Calculated properties

Al3GaS6 (P1)
functional: r²SCAN+D3(BJ)-ATM
remark: doubtful: it includes the strain energy of another functional's geometry
ΔE_mix vs. Cc Ga2S3 and Cc Al2S3: 1.669 meV/atom